Relaxed structures from a DFT study of V on Si's site at the Frank partial of vacancy type in Si (Fd-3m)

They can include metastable forms and reference structures, such as a clean host or a free molecule. Learned potentials proposed many of the starting structures, and made any amorphous part.

The defect in the dipole's cell (Si615V, charge +1, net moment 2 μB), relaxed in r2SCAN:
616
Lattice="21.269 -20.057 -2.2998 19.0102 20.057 1.6686 0 0 15.3992" pbc="T T T"
Si 34.031 -6.052 -0.581
Si 34.038 -3.655 -0.602
Si 36.273 -2.793 -0.613
Si 31.855 -7.058 -0.546
Si 29.614 -3.222 -0.545
Si 22.986 -13.386 -0.36
Si 23.018 -11.034 -0.365
Si 29.709 -10.601 -0.443
Si 25.248 -10.165 -0.393
Si 25.283 -7.806 -0.393
Si 20.738 -7.294 -0.358
Si 27.472 -6.807 -0.428
Si 20.738 -4.986 -0.356
Si 27.506 -4.433 -0.407
Si 16.359 -4.162 -0.352
Si 22.938 -4.209 -0.362
Si 18.64 -1.131 -0.393
Si 18.42 -17.28 -0.335
Si 20.696 -16.525 -0.344
Si 20.728 -14.175 -0.339
Si 16.175 -13.322 -0.298
Si 16.194 -10.958 -0.292
Si 18.476 -10.34 -0.328
Si 18.498 -8.02 -0.338
Si 14.025 -6.873 -0.295
Si 14.05 -4.538 -0.334
Si 22.792 -1.926 -0.313
Si 24.9 -1.098 -0.255
Si 11.76 -9.708 -0.193
Si 11.734 -7.319 -0.164
Si 24.919 1.171 -0.187
Si 7.358 -6.047 -0.082
Si 7.394 -3.629 -0.041
Si 9.666 -2.882 -0.047
Si 2.813 -0.377 0.046
Si 27.198 1.366 0.026
Si 7.317 0.44 0.134
Si 9.558 -0.346 0.247
Si 32.983 -0.444 1.235
Si 30.76 0.334 1.153
Si 32.918 -2.883 1.333
Si 13.208 -1.362 1.266
Si 39.694 -0.379 1.311
Si 37.446 0.393 1.293
Si 30.726 -6.354 1.398
Si 30.756 -3.938 1.372
Si 15.489 -1.138 1.417
Si 30.609 2.894 1.386
Si 32.873 3.652 1.377
Si 32.912 6.074 1.414
Si 26.361 -13.26 1.539
Si 26.389 -10.884 1.527
Si 28.571 -9.888 1.489
Si 28.609 -7.501 1.486
Si 24.121 -7.138 1.539
Si 26.312 -3.857 1.534
Si 15.489 1.127 1.498
Si 28.547 7.367 1.497
Si 28.52 9.754 1.523
Si 21.846 -17.287 1.581
Si 24.108 -16.49 1.572
Si 17.309 -14.126 1.619
Si 24.13 -14.128 1.563
Si 19.586 -13.424 1.592
Si 19.616 -11.084 1.592
Si 21.871 -10.317 1.565
Si 15.106 -10.092 1.64
Si 21.895 -7.984 1.563
Si 15.109 -7.747 1.625
Si 17.399 -7.24 1.59
Si 17.426 -4.942 1.577
Si 24.126 -4.81 1.553
Si 19.645 -4.224 1.571
Si 12.977 -3.648 1.59
Si 19.632 -1.918 1.551
Si 21.775 -1.145 1.605
Si 21.747 1.155 1.647
Si 17.607 1.946 1.558
Si 23.943 4.194 1.646
Si 26.242 4.581 1.639
Si 26.261 6.916 1.607
Si 21.78 8.046 1.644
Si 21.795 10.365 1.645
Si 24.073 10.994 1.613
Si 24.091 13.354 1.625
Si 12.833 -10.642 1.714
Si 26.095 -1.562 1.684
Si 23.89 1.92 1.722
Si 17.364 4.22 1.668
Si 12.779 4.413 1.735
Si 19.558 5.003 1.656
Si 19.546 7.311 1.666
Si 14.99 7.801 1.712
Si 15.019 10.162 1.717
Si 17.245 11.042 1.685
Si 17.275 13.395 1.686
Si 19.529 14.191 1.664
Si 19.558 16.54 1.673
Si 21.832 17.297 1.663
Si 8.416 -6.987 1.826
Si 10.662 -6.362 1.787
Si 10.671 -3.943 1.835
Si 12.801 6.792 1.753
Si 10.56 10.593 1.772
Si 3.973 -3.544 1.913
Si 6.247 -2.799 1.901
Si 3.987 2.801 1.947
Si 10.696 3.143 1.932
Si 6.226 3.659 1.937
Si 6.234 6.053 1.912
Si 8.414 7.051 1.879
Si 6.194 -0.386 2.032
Si 27.711 0.137 2.037
Si 3.952 0.408 1.985
Si 10.589 0.677 2.229
Si 29.717 -0.69 3.002
Si 12.647 -0.107 3.135
Si 36.28 -2.793 3.242
Si 36.318 -0.399 3.214
Si 34.088 0.399 3.175
Si 31.867 -7.076 3.316
Si 34.037 -6.058 3.274
Si 34.052 -3.663 3.257
Si 29.592 -3.158 3.264
Si 34.02 2.814 3.284
Si 36.288 3.567 3.27
Si 29.614 3.978 3.345
Si 29.711 -10.605 3.407
Si 27.474 -6.801 3.42
Si 27.508 -4.423 3.433
Si 16.476 -1.899 3.369
Si 14.285 1.585 3.43
Si 29.619 6.4 3.392
Si 31.862 7.026 3.354
Si 18.421 -17.28 3.523
Si 20.697 -16.526 3.511
Si 20.728 -14.176 3.514
Si 22.986 -13.387 3.492
Si 23.019 -11.035 3.486
Si 18.474 -10.342 3.522
Si 25.249 -10.164 3.457
Si 18.494 -8.023 3.513
Si 25.284 -7.805 3.456
Si 20.734 -7.299 3.491
Si 20.731 -4.992 3.494
Si 14.043 -4.542 3.518
Si 16.35 -4.168 3.501
Si 22.931 -4.215 3.484
Si 22.766 -1.934 3.54
Si 18.619 -1.135 3.469
Si 18.571 1.165 3.51
Si 25.167 7.793 3.53
Si 25.168 10.135 3.526
Si 27.443 10.682 3.464
Si 16.174 -13.323 3.552
Si 16.192 -10.96 3.558
Si 14.021 -6.877 3.556
Si 24.871 -1.107 3.594
Si 20.711 1.939 3.56
Si 27.311 3.69 3.567
Si 13.982 3.861 3.634
Si 20.65 4.244 3.576
Si 16.167 4.812 3.604
Si 22.861 4.972 3.564
Si 16.16 7.14 3.626
Si 22.882 7.27 3.564
Si 18.382 7.994 3.598
Si 18.398 10.327 3.604
Si 13.878 10.881 3.648
Si 20.649 11.105 3.575
Si 13.904 13.259 3.641
Si 20.676 13.444 3.583
Si 16.13 14.135 3.615
Si 22.953 14.152 3.557
Si 16.15 16.498 3.612
Si 18.407 17.301 3.601
Si 11.757 -9.709 3.656
Si 11.731 -7.321 3.687
Si 24.853 1.16 3.687
Si 11.665 7.486 3.691
Si 11.7 9.877 3.69
Si 7.358 -6.047 3.767
Si 7.395 -3.63 3.809
Si 9.667 -2.883 3.803
Si 9.557 6.319 3.802
Si 2.809 -0.378 3.9
Si 0.556 0.393 3.881
Si 27.123 1.4 3.89
Si 7.365 2.876 3.865
Si 9.549 3.889 3.851
Si 7.318 0.44 3.981
Si 9.559 -0.347 4.093
Si 30.726 0.356 4.968
Si 13.206 -1.36 5.12
Si 32.956 -0.436 5.065
Si 30.718 -6.33 5.233
Si 30.734 -3.901 5.193
Si 32.908 -2.874 5.173
Si 39.686 -0.38 5.171
Si 37.432 0.392 5.159
Si 30.605 2.902 5.229
Si 32.872 3.653 5.223
Si 28.573 -9.887 5.337
Si 28.612 -7.499 5.329
Si 15.486 -1.138 5.279
Si 32.91 6.073 5.262
Si 28.546 7.361 5.338
Si 21.851 -17.287 5.432
Si 24.111 -16.49 5.423
Si 24.133 -14.127 5.414
Si 19.579 -13.428 5.444
Si 26.363 -13.259 5.389
Si 19.611 -11.088 5.443
Si 26.391 -10.883 5.377
Si 21.867 -10.32 5.416
Si 21.89 -7.987 5.413
Si 17.395 -7.243 5.441
Si 24.118 -7.142 5.387
Si 17.422 -4.945 5.428
Si 24.121 -4.814 5.399
Si 19.641 -4.227 5.421
Si 26.308 -3.862 5.377
Si 12.975 -3.648 5.441
Si 19.626 -1.921 5.407
Si 15.478 1.127 5.375
Si 26.253 6.933 5.448
Si 28.519 9.749 5.37
Si 17.298 -14.131 5.472
Si 15.102 -10.097 5.49
Si 15.105 -7.751 5.476
Si 26.069 -1.57 5.526
Si 21.768 -1.147 5.464
Si 21.7 1.154 5.505
Si 17.592 1.946 5.453
Si 17.359 4.222 5.52
Si 23.932 4.203 5.489
Si 26.229 4.605 5.469
Si 19.551 5.006 5.503
Si 19.543 7.313 5.518
Si 21.777 8.05 5.491
Si 21.793 10.368 5.493
Si 17.245 11.041 5.535
Si 24.072 10.997 5.456
Si 17.274 13.394 5.537
Si 24.091 13.356 5.472
Si 19.529 14.19 5.514
Si 19.556 16.54 5.524
Si 21.83 17.296 5.514
Si 12.828 -10.646 5.563
Si 10.661 -6.365 5.637
Si 23.829 1.933 5.573
Si 12.78 4.413 5.585
Si 12.8 6.793 5.604
Si 14.991 7.801 5.561
Si 15.019 10.162 5.567
Si 10.565 10.582 5.629
Si 8.415 -6.99 5.676
Si 10.67 -3.945 5.686
Si 8.415 7.049 5.729
Si 3.974 -3.545 5.763
Si 6.247 -2.799 5.75
Si 3.956 0.408 5.833
Si 3.987 2.801 5.796
Si 10.695 3.143 5.783
Si 6.226 3.659 5.786
Si 6.234 6.052 5.761
Si 6.197 -0.386 5.88
Si 27.679 0.13 5.861
Si 10.58 0.677 6.077
Si 29.685 -0.686 6.816
Si 12.63 -0.112 6.987
Si 34.022 0.393 7.037
Si 34.028 -6.051 7.124
Si 34.033 -3.656 7.106
Si 29.582 -3.149 7.104
Si 36.267 -2.793 7.093
Si 36.277 -0.399 7.073
Si 33.999 2.809 7.136
Si 36.276 3.562 7.123
Si 31.849 -7.047 7.166
Si 16.483 -1.898 7.226
Si 29.598 3.976 7.188
Si 29.611 6.396 7.24
Si 31.854 7.021 7.201
Si 22.986 -13.386 7.342
Si 23.019 -11.034 7.336
Si 29.71 -10.6 7.257
Si 25.249 -10.164 7.307
Si 25.284 -7.805 7.304
Si 20.731 -7.301 7.342
Si 27.475 -6.807 7.264
Si 20.73 -4.994 7.344
Si 27.512 -4.43 7.27
Si 22.93 -4.218 7.332
Si 18.629 -1.133 7.331
Si 14.256 1.584 7.289
Si 27.44 10.677 7.311
Si 18.42 -17.281 7.37
Si 20.697 -16.526 7.36
Si 20.728 -14.176 7.363
Si 16.158 -13.333 7.405
Si 16.182 -10.97 7.408
Si 18.467 -10.348 7.373
Si 18.49 -8.028 7.363
Si 14.019 -6.881 7.406
Si 14.044 -4.544 7.369
Si 16.352 -4.168 7.355
Si 22.765 -1.938 7.398
Si 24.868 -1.1 7.442
Si 18.609 1.167 7.39
Si 27.288 3.725 7.393
Si 20.639 4.243 7.424
Si 22.84 4.978 7.403
Si 22.873 7.276 7.413
Si 25.153 7.806 7.367
Si 18.382 7.996 7.45
Si 25.161 10.144 7.372
Si 20.65 11.105 7.426
Si 20.677 13.443 7.433
Si 22.954 14.149 7.407
Si 11.752 -9.719 7.506
Si 11.728 -7.326 7.538
Si 24.794 1.17 7.525
Si 20.761 1.941 7.46
Si 13.981 3.865 7.486
Si 16.168 4.817 7.459
Si 16.159 7.144 7.478
Si 11.665 7.485 7.545
Si 11.7 9.876 7.549
Si 18.398 10.329 7.455
Si 13.878 10.88 7.501
Si 13.905 13.257 7.497
Si 16.13 14.134 7.469
Si 16.149 16.498 7.468
Si 18.406 17.3 7.455
Si 7.357 -6.047 7.616
Si 7.394 -3.63 7.658
Si 9.665 -2.883 7.653
Si 2.815 -0.379 7.748
Si 0.564 0.393 7.729
Si 27.058 1.444 7.668
Si 7.364 2.875 7.714
Si 9.548 3.889 7.702
Si 9.557 6.319 7.653
Si 7.316 0.44 7.832
Si 9.555 -0.347 7.944
Si 30.607 0.335 8.84
Si 32.881 -0.448 8.939
Si 32.889 -2.879 9.033
Si 13.199 -1.363 8.97
Si 39.689 -0.38 9.013
Si 37.436 0.391 8.995
Si 30.702 -6.308 9.095
Si 30.699 -3.865 9.064
Si 15.478 -1.137 9.126
Si 30.566 2.872 9.072
Si 32.846 3.641 9.075
Si 32.887 6.057 9.111
Si 26.363 -13.259 9.238
Si 26.39 -10.883 9.226
Si 28.572 -9.885 9.187
Si 28.606 -7.494 9.183
Si 24.121 -7.142 9.237
Si 24.125 -4.813 9.246
Si 26.32 -3.894 9.22
Si 15.466 1.128 9.221
Si 28.526 7.353 9.181
Si 28.513 9.746 9.223
Si 21.851 -17.288 9.28
Si 24.112 -16.49 9.271
Si 17.3 -14.129 9.318
Si 24.133 -14.128 9.263
Si 19.581 -13.426 9.292
Si 19.613 -11.086 9.292
Si 21.868 -10.317 9.266
Si 15.077 -10.125 9.34
Si 21.894 -7.983 9.261
Si 15.092 -7.77 9.326
Si 17.388 -7.252 9.291
Si 17.425 -4.949 9.28
Si 19.649 -4.223 9.275
Si 12.974 -3.65 9.291
Si 19.646 -1.915 9.266
Si 26.11 -1.601 9.34
Si 21.794 -1.135 9.329
Si 17.579 1.949 9.3
Si 23.905 4.2 9.32
Si 26.185 4.647 9.279
Si 26.231 6.967 9.292
Si 21.778 8.05 9.345
Si 21.793 10.368 9.346
Si 24.073 10.994 9.311
Si 24.091 13.354 9.324
Si 12.792 -10.689 9.414
Si 21.816 1.165 9.401
Si 17.364 4.225 9.374
Si 12.778 4.413 9.437
Si 19.56 5.008 9.361
Si 19.544 7.315 9.37
Si 14.99 7.802 9.413
Si 15.02 10.163 9.419
Si 17.247 11.042 9.387
Si 17.276 13.394 9.388
Si 19.531 14.189 9.365
Si 19.559 16.539 9.375
Si 21.833 17.295 9.364
Si 8.414 -6.988 9.525
Si 10.66 -6.365 9.487
Si 10.668 -3.945 9.536
Si 23.987 1.929 9.521
Si 12.802 6.79 9.455
Si 10.558 10.6 9.479
Si 3.975 -3.546 9.613
Si 6.248 -2.799 9.601
Si 3.99 2.801 9.646
Si 10.695 3.143 9.633
Si 6.227 3.659 9.636
Si 6.235 6.053 9.611
Si 8.415 7.052 9.579
Si 6.197 -0.386 9.731
Si 27.493 0.261 9.7
Si 3.957 0.408 9.683
Si 10.578 0.678 9.927
Si 29.56 -0.63 10.778
Si 12.628 -0.113 10.837
Si 36.269 -2.793 10.939
Si 36.289 -0.4 10.905
Si 34.043 0.397 10.857
Si 31.854 -7.058 11.004
Si 34.029 -6.051 10.973
Si 34.034 -3.654 10.957
Si 29.519 -3.131 10.991
Si 34.001 2.809 10.974
Si 36.277 3.564 10.97
Si 29.478 3.859 11.035
Si 29.709 -10.601 11.106
Si 27.466 -6.815 11.12
Si 27.481 -4.442 11.146
Si 16.476 -1.899 11.07
Si 14.254 1.584 11.14
Si 29.508 6.342 11.103
Si 31.791 6.951 11.052
Si 18.421 -17.281 11.217
Si 20.698 -16.526 11.207
Si 20.728 -14.176 11.211
Si 22.986 -13.388 11.19
Si 16.16 -13.332 11.248
Si 23.018 -11.037 11.185
Si 18.476 -10.334 11.22
Si 25.247 -10.168 11.157
Si 18.509 -8.008 11.211
Si 25.278 -7.811 11.157
Si 20.755 -7.266 11.19
Si 20.776 -4.947 11.191
Si 14.043 -4.545 11.217
Si 16.351 -4.168 11.202
Si 22.989 -4.14 11.185
Si 22.904 -1.831 11.236
Si 18.62 -1.134 11.172
Si 18.6 1.166 11.225
Si 27.021 3.65 11.229
Si 25.159 7.8 11.24
Si 25.163 10.141 11.232
Si 27.439 10.68 11.163
Si 16.187 -10.964 11.257
Si 14.019 -6.881 11.255
Si 25.037 -0.936 11.296
Si 25.483 1.375 11.288
Si 20.751 1.938 11.287
Si 13.981 3.864 11.336
Si 20.66 4.245 11.279
Si 16.168 4.817 11.309
Si 22.872 4.976 11.269
Si 16.159 7.144 11.329
Si 22.877 7.274 11.268
Si 18.383 7.997 11.301
Si 18.399 10.329 11.306
Si 13.877 10.883 11.349
Si 20.651 11.105 11.278
Si 13.902 13.262 11.344
Si 20.678 13.443 11.284
Si 16.129 14.135 11.316
Si 22.955 14.149 11.259
Si 16.147 16.498 11.314
Si 18.405 17.3 11.302
Si 11.752 -9.719 11.356
Si 11.729 -7.327 11.385
Si 11.664 7.487 11.392
Si 11.699 9.878 11.391
Si 7.357 -6.047 11.467
Si 7.394 -3.63 11.508
Si 9.665 -2.883 11.503
Si 9.557 6.32 11.502
Si 2.814 -0.378 11.596
Si 0.563 0.393 11.575
V 28.257 1.494 11.646
Si 7.365 2.876 11.565
Si 9.548 3.89 11.551
Si 7.316 0.44 11.682
Si 9.555 -0.347 11.794
Si 13.198 -1.365 12.818
Si 32.941 -0.417 12.767
Si 30.658 0.293 12.762
Si 37.437 0.392 12.838
Si 30.712 -6.327 12.927
Si 30.717 -3.894 12.894
Si 32.891 -2.862 12.875
Si 39.689 -0.379 12.858
Si 32.845 3.628 12.912
Si 28.571 -9.886 13.037
Si 28.607 -7.497 13.034
Si 15.478 -1.139 12.973
Si 30.539 2.899 12.961
Si 32.885 6.054 12.962
Si 21.85 -17.287 13.129
Si 24.111 -16.49 13.121
Si 24.133 -14.128 13.112
Si 19.58 -13.425 13.139
Si 26.363 -13.26 13.088
Si 19.613 -11.086 13.14
Si 26.39 -10.884 13.076
Si 21.868 -10.317 13.113
Si 21.894 -7.983 13.111
Si 17.405 -7.234 13.138
Si 24.119 -7.14 13.088
Si 17.438 -4.935 13.124
Si 24.126 -4.812 13.107
Si 19.661 -4.213 13.116
Si 26.303 -3.863 13.092
Si 12.974 -3.651 13.14
Si 19.664 -1.907 13.091
Si 21.816 -1.133 13.145
Si 15.468 1.126 13.068
Si 21.908 1.165 13.146
Si 17.581 1.948 13.139
Si 28.528 7.359 13.058
Si 28.513 9.751 13.07
Si 17.3 -14.129 13.165
Si 15.107 -10.09 13.19
Si 15.113 -7.744 13.174
Si 26.136 -1.565 13.244
Si 24.11 1.916 13.165
Si 17.367 4.224 13.22
Si 23.927 4.192 13.204
Si 26.211 4.609 13.224
Si 19.564 5.008 13.207
Si 26.244 6.939 13.164
Si 19.545 7.314 13.22
Si 21.78 8.049 13.198
Si 21.794 10.367 13.197
Si 17.246 11.042 13.236
Si 24.073 10.994 13.166
Si 17.275 13.395 13.236
Si 24.091 13.354 13.176
Si 19.53 14.19 13.214
Si 19.558 16.54 13.223
Si 21.832 17.296 13.213
Si 12.834 -10.642 13.263
Si 10.66 -6.366 13.336
Si 12.778 4.415 13.286
Si 12.8 6.793 13.303
Si 14.989 7.803 13.262
Si 15.019 10.163 13.267
Si 10.56 10.593 13.322
Si 8.414 -6.99 13.375
Si 10.669 -3.946 13.385
Si 8.415 7.051 13.428
Si 3.974 -3.544 13.462
Si 6.247 -2.798 13.451
Si 3.956 0.409 13.533
Si 3.989 2.801 13.496
Si 10.695 3.143 13.483
Si 6.227 3.659 13.486
Si 6.235 6.053 13.461
Si 6.197 -0.386 13.582
Si 27.831 0.035 13.606
Si 10.578 0.678 13.777
Si 29.75 -0.802 14.661
Si 12.628 -0.114 14.685
Si 34.068 0.394 14.72
Si 36.307 -0.4 14.755
Si 33.999 2.807 14.831
Si 36.275 3.565 14.812
Si 16.492 -1.894 14.911
Si 29.598 3.997 14.921
Si 31.86 7.024 14.906
Si 18.653 1.169 15.034
Si 14.253 1.583 14.984
Si 29.616 6.412 14.953
Si 27.44 10.679 15.015
Si 20.82 1.937 15.068
Si 27.305 3.671 15.123
Si 20.654 4.238 15.127
Si 22.857 4.967 15.128
Si 22.883 7.266 15.116
Si 25.163 7.791 15.097
Si 18.382 7.997 15.15
Si 25.166 10.134 15.082
Si 20.65 11.105 15.127
Si 20.678 13.444 15.133
Si 22.954 14.151 15.108
Si 13.982 3.865 15.183
Si 16.17 4.817 15.155
Si 16.159 7.144 15.177
Si 11.664 7.487 15.241
Si 11.699 9.877 15.24
Si 18.399 10.329 15.155
Si 13.877 10.881 15.198
Si 13.903 13.259 15.191
Si 16.129 14.135 15.165
Si 16.149 16.498 15.161
Si 18.406 17.301 15.15
Si 0.562 0.393 15.423
Si 7.364 2.876 15.415
Si 9.548 3.889 15.401
Si 9.556 6.32 15.352
